Simulation summary

At the HISS level, NaNiCl3 in R-3 (remark: doubtful) shows an electron effective mass m* of 3.74 m₀.
According to HISS+SOC, triclinic Ag2Cd2In2TeSe5 in No. 1 has an electron effective mass m* of 0.12 m₀.